Yb3Pd4 (R-3, no. 148); r2SCAN meta-GGA; Yb atomic magnetic moment μ(Yb): 0.40 μB
Fe3Co (I4/mmm, no. 139); r2SCAN meta-GGA; Co atomic magnetic moment μ(Co): 1.95 μB